rev-vdW-DF2 gives RuCl₂(CO)₃* → RuCl₂(CO)₂* + CO* on CH₃/Ru(0001) (CH₃ precoverage = 3.9 nm⁻²) (supercell area of 1.02 nm²) (remark: this method missed its lab check on clean surfaces' barriers) an energy of the activated complex relative to the reactant in the gas phase of -4.11 eV and a ΔΔE_TS (covered − clean, each vs. gas phase) of 0.53 eV.

rev-vdW-DF2 predicts that the reaction chd* → cyclo[CH2CHCHCHCHCH]* + H* on Rh(111) precovered with 2.5 Me-amd per nm² (1.57 nm² cell, Me-amd: N,N'-dimethylacetamidinate, chd: 1,3-cyclohexadiene) (remark: this method missed its lab check on clean surfaces' barriers; any barrier to entering the layer is left out) has an energy of the activated complex relative to the reactant in the gas phase of -1.39 eV.

RPBE//rev-vdW-DF2 predicts that the reaction SiH2Cl2* → SiH2Cl* + Cl* on Ni/Si-terminated NiSi(111) precovered with 1.9 (EtCp) per nm² (1.54 nm² cell) (remark: any barrier to entering the layer is left out; only an estimate, as no saddle converged) has an energy of the activated complex relative to the reactant in the gas phase of 0.48 eV.

RPBE//rev-vdW-DF2 predicts that the reaction Ir(Me-amd)(CO)2* → Ir(Me-amd)(CO)* + CO* on Ir(111) precovered with 1.9 Me-amd per nm² (1.61 nm² cell, Me-amd: N,N'-dimethylacetamidinate) has an energy of the activated complex relative to the reactant in the gas phase of 0.45 eV and a ΔΔE_TS (covered − clean, each vs. gas phase) of 1.09 eV.